DFT results

monoclinic HgAl₂PbBr₄ (C2/m, #12) was studied in r²SCAN+SOC, where its volume per atom equals 33.6 A^3/atom.
tetragonal Ta₂Co (I4/mcm, #140) ((110) biaxial strain, ε = +1%) was studied in HSE06 (remark: without LO-TO splitting), where its top zone-centre optical mode equals 317 cm^-1.
Li2TlAsBr6 (R-3) was studied in PBEsol, where its directionally averaged hole effective mass (harmonic mean) equals 0.530 m_e, its modulus of rigidity (Hill average) equals 8.76 GPa, its E_Hill equals 22.20 GPa, its C11 equals 34.27 GPa and its C12 equals 10.49 GPa.
Within PBEsol, tetragonal Ti₄IrAu (P4/mmm, #123) is found to have a modulus of rigidity (Hill average) of 73.22 GPa, an E_Hill of 191.8 GPa, a C11 of 276.4 GPa, a C12 of 106.0 GPa, a C13 of 143.5 GPa and a C33 of 187.1 GPa.